[LDA] Ga7N3Sb2As2 in No. 1: D(E) averaged from about 0.4 eV below to about 0.4 eV above EF = 0.127 states/eV per atom
[PBEsol] FeSbO4 in No. 109, spin polarization neglected: D(E) averaged from about 0.4 eV below to about 0.4 eV above EF = 0.600 states/eV per atom, energy difference E − E(FM start) = 203.8 meV per Fe atom